Computed values

At the hybrid DFT (HSE06) level, an interstitial N2 molecule in amorphous In-Ga-Zn oxide (In:Ga:Zn = 2:1:1) (at a site beside a void where it rests at charge 0 as an N2 molecule, with N bonded to no metal, and N bonded to no metal, Fermi level at the conduction band minimum, against N2 gas) (remark: a learned potential made the glass; not checked against measurements; without dispersion; one site in one model) shows a defect formation energy E^f[X^q] for q = 0 of 1.41 eV.

According to hybrid DFT (HSE06), zinc substituting for hafnium near the interface of amorphous HfO2 on amorphous InGaZn4O7 (1.0 Å into the amorphous HfO2 from interface 1, at a site bonded to 5 O, Fermi level at the VBM of amorphous InGaZn4O7, against hcp Zn and hcp Hf) (remark: one site in one model; a hybrid's energy for a metal is a doubtful reference; not checked against measurements) has an E^f (q = +2) of 5.64 eV, an E^f (q = +1) of 7.11 eV, an E^f (q = 0) of 8.31 eV, an E^f (q = -1) of 10.19 eV and an E^f (q = -2) of 11.64 eV.